First-principles data

Formula & Functional & Remark & Result \\
\hline
glassy ZrCo (atomic ratio Zr:Co = 66.7:33.3) & r2SCAN meta-GGA & a learned potential made the glass & constant-volume specific heat (harmonic approximation, 100 K) 0.220 J g⁻¹ K⁻¹; constant-volume specific heat (harmonic approximation, 150 K) 0.263 J g⁻¹ K⁻¹; constant-volume specific heat (harmonic approximation, 200 K) 0.282 J g⁻¹ K⁻¹; constant-volume specific heat (harmonic approximation, 250 K) 0.292 J g⁻¹ K⁻¹; constant-volume specific heat (harmonic approximation, 300 K) 0.297 J g⁻¹ K⁻¹; constant-volume specific heat (harmonic approximation, 400 K) 0.303 J g⁻¹ K⁻¹ \\
AsSbSeS glass (atomic ratio As:Sb:Se:S = 49:16:13:22) & r2SCAN+rVV10 & a learned potential made the glass & constant-volume specific heat (harmonic approximation, 100 K) 0.223 J g⁻¹ K⁻¹; constant-volume specific heat (harmonic approximation, 150 K) 0.272 J g⁻¹ K⁻¹; constant-volume specific heat (harmonic approximation, 200 K) 0.297 J g⁻¹ K⁻¹; constant-volume specific heat (harmonic approximation, 250 K) 0.311 J g⁻¹ K⁻¹; constant-volume specific heat (harmonic approximation, 300 K) 0.319 J g⁻¹ K⁻¹; constant-volume specific heat (harmonic approximation, 400 K) 0.327 J g⁻¹ K⁻¹ \\
amorphous Ti91Si9 oxide & r2SCAN+rVV10 & a learned potential made the glass & constant-volume specific heat (harmonic approximation, 500 K) 0.832 J g⁻¹ K⁻¹; constant-volume specific heat (harmonic approximation, 600 K) 0.866 J g⁻¹ K⁻¹ \\
GeTeSe glass (atomic ratio Ge:Te:Se = 39:32:29) & r2SCAN+rVV10 & a learned potential made the glass & constant-volume specific heat (harmonic approximation, 500 K) 0.267 J g⁻¹ K⁻¹; constant-volume specific heat (harmonic approximation, 600 K) 0.268 J g⁻¹ K⁻¹ \\